- the reaction MoH2Cp2* → MoHCp2* + H* on Mo(111): optB88-vdW//rev-vdW-DF2 (remark: the same calculation in rev-vdW-DF2 missed its lab check; it probably has a faster way to split) ETS − E(gas-phase reactant) -5.00 eV